According to a mean-field microkinetic model on rev-vdW-DF2 (worse than guessing on published processes), thermal ALD of Mo on Mo(110) from MoO2Br2, then CH3CH2I, then H2 (doses: 10 Pa for 2 s then 100 Pa for 10 s then 100 Pa for 10 s, with 5 s purges) (remark: this model missed its lab check; saturation is unsure, as dense layers rebuild the surface; no growth of Mo, with solid MoO2 favoured; that may be false, as this functional puts deposition too far uphill) has a net GPC (Mo, 400 °C) of 0.00 atoms/nm².

At the a mean-field microkinetic model on rev-vdW-DF2 (worse than guessing on published processes) level, thermal atomic layer deposition of Mo$_{3}$Si on the silicon-terminated (110) surface of Mo$_{3}$Si from Mo(N(CH$_{3}$)$_{2}$)4 followed by Si$_{2}$H$_{6}$ (doses: 10 Pa for 2 s then 100 Pa for 10 s, with 5 s purges) (remark: this model missed its lab check; growth from the precursor alone may be false; the model has no sink for the precursor's carbon, so any that stays limits growth; saturation is unsure, as dense layers rebuild the surface; self-limited growth, off the film's composition, with solid C favoured; the precursor alone deposits more if its residues can form a compound; growth that counts as self-limited may still rise with the dose) shows a net GPC (Mo, 300 °C) of 1.1 atoms/nm², a net GPC (Si, 300 °C) of 2.2 atoms/nm², a net GPC (Mo, 400 °C) of 1.4 atoms/nm² and a net GPC (Si, 400 °C) of 2.9 atoms/nm².

At the a mean-field microkinetic model on r2SCAN+rVV10//rev-vdW-DF2 (worse than guessing on published processes) level, thermal ALD of MoSi2 on Si-terminated tetragonal MoSi2(112) from MoF5, then SiH3Cl (doses: 10 Pa for 2 s then 100 Pa for 10 s, with 5 s purges) (remark: this model missed its lab check; growth from the precursor alone may be false; saturation is unsure, as dense layers rebuild the surface; no growth of MoSi2; that may be false, as this functional puts deposition too far uphill; not yet steady; a gap in growth may be false, as a full layer can jam in the model) shows a net GPC (Mo, 300 °C) of -0.018 atoms/nm², a net GPC (Si, 300 °C) of -0.031 atoms/nm², a net GPC (Mo, 400 °C) of 0.12 atoms/nm² and a net GPC (Si, 400 °C) of 0.027 atoms/nm².